Calculated properties

Compound  Symmetry  Case  Method  Remark  Result
NpAl3  Pm-3m, No. 221  Nb-on-Np substitution, site fraction 1/8  PBEsol+SOC  not the ground state  N(E) within ~0.4 eV of EF 1.251 states/eV per atom; total magnetic moment per cell 23.47 μ_B; maximum site-projected spin moment 3.146 μ_B; maximum absolute m_orb over all atomic sites 3.082 μ_B
In2Se3S2  Cm, No. 8  -  r2SCAN+D3(BJ)  -  ρ_calc 4.870 g cm⁻³; mean NN distance 2.542 Å; lattice parameter a 12.53 Å; b-axis length 3.826 Å; lattice parameter c 9.081 Å; lattice parameter β (conventional cell) 123.8 °
AgScCdAl  Pmmm, No. 47  -  r2SCAN  -  N(E) within ~0.4 eV of EF 0.613 states/eV per atom
In3Au2P5  C2/m  -  PBEsol  -  average volume per atom 19 Å^3/atom